Computed values

| crystal | system | theory | remark | ΔE‡ from the separately adsorbed reactants [eV] |
|---|---|---|---|---|
| cyclo[C(CH)CHCHCHCHCH]_ad + O_ad → cyclo[C(C)CHCHCHCHCH]_ad + OH_ad on the (110) surface of Mo | - | RPBE//rev-vdW-DF2 | - | 1.35 |
| reaction Ru(acac)2* + O* → Ru(acac)* + CH3C(O)2CHC(CH3)O* on Ru(10-15) | acac: acetylacetonate | rev-vdW-DF2 | this method missed its lab check; a much lower path may exist | 2.47 |
| reaction Rh(EtCp)(CO)2* + O* → Rh(EtCp)(CO)* + CO2* on Rh(111) | - | RPBE//rev-vdW-DF2 | - | 1.42 |